Q: What does r²SCAN+rVV10 give for the reaction O-H* + HfCl4 → O-HfCl3* + HCl at a full inhibitor layer of tris(dimethylamino)(methyl)silane (bound by SiMe(NMe2)3 + H* → SiC5H15N2* + C2H7N; 1.4 per nm²) on amorphous SiO2 with 4.1 OH per nm² (1.45 nm² cell) (remark: one patch of a glass that a learned potential made; the slab has a lower form)?
A: The reacting H-Cl distance at the transition state is 1.30 Å, the reacting Hf-O distance at the transition state is 2.02 Å, the reacting O-H distance at the transition state (shortest of 3) is 0.96 Å, the reacting O-H distance at the transition state (longest of 3) is 2.27 Å and the reacting Hf-Cl distance at the transition state is 2.79 Å.

Task: estimate the r²SCAN+rVV10 result for the reaction O-H* + MoO2Cl2 → O-MoO2Cl* + HCl at a full inhibitor layer of trimethoxy(propyl)silane (bound by Si(nPr)(OMe)3 + H* → SiC5H13O2* + CH4O; 1.6 per nm²), less one molecule per cell, on a-Ta₂O₅ (4.7 OH/nm²) (simulation cell cross-section 1.27 nm²) (remark: an unconfirmed saddle; one patch of a glass that a learned potential made; the slab has a lower form).
Answer: reacting H-Cl distance at the transition state 1.30 Å, reacting Mo-O distance at the transition state 1.93 Å, reacting O-H distance at the transition state 2.80 Å and reacting Mo-Cl distance at the transition state 3.95 Å

Q: What does r²SCAN+rVV10 give for the reaction O-H* + MoO2Cl2 → O-MoO2Cl* + HCl at a full inhibitor layer of (diethylamino)trimethylsilane (bound by SiMe3(NEt2) + H* → SiC3H9* + C4H11N; 2.7 per nm²), less one molecule per cell, on a-Al₂O₃ (7.2 OH/nm²) (simulation cell cross-section 1.11 nm²) (remark: one patch of a glass that a learned potential made; the slab has a lower form)?
A: The reacting H-Cl distance at the transition state is 1.43 Å, the reacting Mo-O distance at the transition state is 1.93 Å, the reacting O-H distance at the transition state is 1.38 Å and the reacting Mo-Cl distance at the transition state is 2.85 Å.